PBEsol run on tetragonal Y2AuO2 (I4/mmm) finished: frequency of the lowest Γ-point optical mode (negative values denote imaginary frequencies) = 55.16 cm⁻¹, e-ph resistivity at 300 K (I ∥ ab) = 13.29 μΩ-cm, phonon-limited electrical resistivity ρc at 300 K = 1391 μΩ-cm, λep = 0.318, electron mean free path λ (300 K) = 11.87 nm